First-principles data

formula  case  functional  remark  isotropic ¹⁷O hyperfine coupling [MHz]  principal ¹⁷O hyperfine value (smallest in size) [MHz]  principal ¹⁷O hyperfine value (middle in size) [MHz]  principal ¹⁷O hyperfine value (largest in size) [MHz]
InGaZnO4 in a low-density amorphous state at 5.53 g/cm³  O atom (neighbours Ga at 1.83 Å (which has 4 O), In at 2.10 Å (3 O), In at 2.23 Å (6 O); 4.22 Å from the defect) at an O vacancy holding one H (charge 0; as H on metal; the missing O was bonded to 2 In and 1 Zn; nearest metals Zn at 1.9 Å, In at 2.2 Å, In at 2.2 Å, In at 3.2 Å and Zn at 3.2 Å)  DFT (r2SCAN)  not checked against measurements; a learned potential made the glass; it may ionize in a larger cell; this form is never the stable one in HSE06  -79.0  -68.0  -68.0  -102